First-principles data

Compound & Case & Functional & Remark & Result \\
\hline
OH- and H-passivated Ge(100)-2×1 (one of each per dimer, OH lining one side of the row and H the other) & surface Ge atom (bonded to 2 O and 3 Ge; 1.6 Å below the adsorbate-free surface's top heavy atom) beside reacted InMe3 (split into C2H6In (on O) and CH3 (on Ge)), coverage 0.78 × 10¹⁴ cm⁻² & PBEsol ΔSCF on r²SCAN+rVV10 geometries & its lab check passed, but had no case like this; a 3p hole stands in for the 3d one; other products may be lower & core-level Ge 3d5/2 binding energy (from the vacuum level of the adsorbate-free surface, calibrated to one measured line) 34.55 eV; core-level Ge 3d5/2 binding-energy shift (relative to the substrate's own line) 0.68 eV \\
Si₀.₅Ge₀.₅(100) with Si–OH and Ge–H on every dimer, alternating sides along the dimer row & surface Ge atom (bonded to H and 2 Ge, and to C of the adsorbate; 1.5 Å below the adsorbate-free surface's top heavy atom) beside reacted hexafluorobutadiene (inserted into a surface Ge-Si bond), coverage 0.82 × 10¹⁴ cm⁻² & PBEsol ΔSCF on r²SCAN+rVV10 geometries & its lab check passed, but had no case like this; one random arrangement of the alloy; a 3p hole stands in for the 3d one; other products may be lower & core-level Ge 3d5/2 binding energy (from the vacuum level of the adsorbate-free surface, calibrated to one measured line) 33.94 eV; core-level Ge 3d5/2 binding-energy shift (relative to the substrate's own line) 0.57 eV \\
bare Cu(111) & Ge atom (in GeH3; bonded to 3 H, and to 3 Cu of the surface) of the adsorbed product of the step GeH4 → GeH3* + H*, coverage 1.14 per nm² & PBEsol ΔSCF on r²SCAN+rVV10 geometries & its lab check passed, but had no case like this; a 3p hole stands in for the 3d one; the product may have lower forms & core-level Ge 3d5/2 binding energy (from the Fermi level, calibrated to one measured line) 29.36 eV \\